Simulation summary

gas-phase ion-pair formation e⁻ + SnMe2(CF3) → SnMe(CF3)⁻ + CH3⁺ + e⁻ by PBE0-D3(BJ)//ωB97X-D3(BJ) (remark: not checked against measurements) → 0 K thermochemical threshold energy 10.14 eV
gas-phase reaction Hf(CH3O)3Cp + cyclo[OSiH2OSiH2OSiH2] → Hf(OSiH2OSiH2OSiH2(cyclo[CHCHCHCHCH]))(CH3O)3, second reactant: a molecular model of a siloxane ring of three Si; surface modeled: silica by r2SCAN-D4//ωB97X-D3(BJ) (remark: not checked against measurements; the new group bends back onto the metal, which a surface may not allow) → ΔHr(T = 298 K) 25.8 kJ mol⁻¹
Co [P63/mmc, No. 194], random distribution of interstitial carbon, 6.2 for every 100 sites of the host lattice, starting from ferromagnetic order by PBEsol → typical spacing from one carbon atom to the closest other carbon atom 3.14 angstrom, typical distance d(C–Co) to the closest Co atom 1.82 angstrom, typical spacing from one cobalt atom to the closest other cobalt atom 2.40 angstrom
amorphous indium-gallium oxide (1:5 In:Ga), O atom (bonded to 1 In and 3 Ga; 2.67 Å from the defect) at an O vacancy holding one H (charge -1; as H on metal; the missing O was bonded to 3 Ga; nearest metals Ga at 1.6 Å, In at 1.8 Å, Ga at 2.1 Å, Ga at 3.1 Å and Ga at 3.4 Å) by r2SCAN (remark: not checked against measurements; a learned potential made the glass; metals trap two of the electrons, and in HSE06 such forms are almost never as stable as charge +1; without the cell's charged background, about 0.2 eV higher per unit of positive charge; with the core hole its sign may differ) → O 1s binding energy shift in the initial-state approximation, relative to the O mean in the pristine film -0.07 eV, initial-state oxygen 1s core-electron binding energy minus that of the same atom without the defect -0.26 eV
rutile SnO2 [P42/mnm], Ga on Sn's site next to interstitial H, in its lowest form at each charge by HSE06 (remark: not checked against measurements) → relaxation volume in charge state 0 -2.1 Å3, rate of change of formation energy with (001) in-plane biaxial tensile strain at charge 0 -3 meV/%, lowest slope of formation energy vs. tensile strain among defect orientations, uniaxial stress along [100], charge 0 -23 meV/%, maximum ∂E_form/∂ε over orientations, uniaxial tension along [100] with lateral relaxation, charge state 0 22 meV/%
a-InGaZnO4 obtained at a quenching rate of 270 K ps⁻¹, O atom (bonded to 1 In, 1 Ga and 1 Zn; 3.90 Å from the defect) at interstitial H (charge +1; as a hydroxyl; nearest metals Zn at 2.5 Å, Ga at 2.6 Å, In at 2.6 Å, Zn at 2.9 Å and In at 3.1 Å) by r2SCAN (remark: not checked against measurements; a learned potential made the glass; without the cell's charged background, about 0.2 eV higher per unit of positive charge; with the core hole its sign may differ) → O 1s binding energy shift in the initial-state approximation, relative to the O mean in the pristine film 0.01 eV, initial-state oxygen 1s core-electron binding energy minus that of the same atom without the defect -0.03 eV
Os2Al3-type Ru2Al3(110) roughened by a half-monolayer strip of its own atoms between two straight steps, terraces ~14.3 Å wide, 124 Å² lateral cell by PBEsol + Boltzmann transport (remark: the same calculation in r2SCAN missed its lab check on pure metals) → 1 - p (0 for a specular surface) 0.810, Δρ·d per surface, thick-film limit, averaged over current directions 40.09 μΩ cm nm, thick-film resistivity increase times thickness per surface for current along [1-10], parallel to the steps 18.27 μΩ cm nm, surface-scattering resistivity × thickness per surface of a thick film, for transport across the steps along [001] 61.84 μΩ cm nm
clean Si(001) 2×1, reaction Ge2H6(g) → Ge2H5* + H* (dissociative adsorption; Ge2H5 goes to the Ge atom and H to the Si atom) at neighbouring atoms of two dimers in one row (bare Si and bare Ge), lateral cell area of 2.36 nm² by rev-vdW-DF2//r2SCAN+rVV10 (remark: r2SCAN+rVV10 missed its lab check on barriers) → activation barrier from the adsorbed state 0.30 eV, ETS relative to separated reactants -0.35 eV, barrier for the reverse reaction 1.52 eV, effective energy barrier (largest climb from any state to any later state on the path) 0.30 eV